Task: estimate the PBEsol result for ordered Mg0.75Zn0.25S [P-43m].
Answer: shear modulus (Hill average) 20.96 GPa, Young's modulus (Hill average) 56.60 GPa, highest zone-centre vibration of the computed cell 341.7 cm⁻¹, energy of mixing from ZnS and MgS in the F-43m structure 11.06 meV/atom, Poisson's ratio (Hill average) 0.350 and longitudinal speed of sound in a polycrystal 5.970 km/s

Task: estimate the mBJ result for YTaO4 [I41/amd].
Answer: hole mass (harmonic mean over directions) 2.463 m_e

Task: estimate the PET-OMAD-S (machine-learned potential) result for Li4H3Cl [Pm-3m].
Answer: elastic Debye temperature 710.2 K

Q: What does PBEsol give for B32 LiAl (uniaxial strain ε = -1% along [110])?
A: The electron-phonon coupling constant λ is 0.273 and the electrons' mean free path at 300 K is 12.27 nm.